compound & case & method & binding energy for $\mathrm{Sn_{Hf}}^{0}$ + $\mathrm{H_{i}}^{+1}$ -> ($\mathrm{Sn_{Hf}}$-$\mathrm{H_{i}}$)$^{+1}$ (energy released on pairing) [eV] & binding energy for $\mathrm{Sn_{Hf}}^{0}$ + $\mathrm{H_{i}}^{-1}$ -> ($\mathrm{Sn_{Hf}}$-$\mathrm{H_{i}}$)$^{-1}$ (energy released on pairing) [eV] & binding energy for $\mathrm{Sn_{Hf}}^{-2}$ + $\mathrm{H_{i}}^{-1}$ -> ($\mathrm{Sn_{Hf}}$-$\mathrm{H_{i}}$)$^{-3}$ (energy released on pairing) [eV] \\
\hline
baddeleyite-type HfO$_2$ & interstitial hydrogen adjacent to a tin-on-hafnium substitution ($\mathrm{H_{i}}$–$\mathrm{Sn_{Hf}}$) & PBE0 & 0.06 & 0.11 & -0.14 \\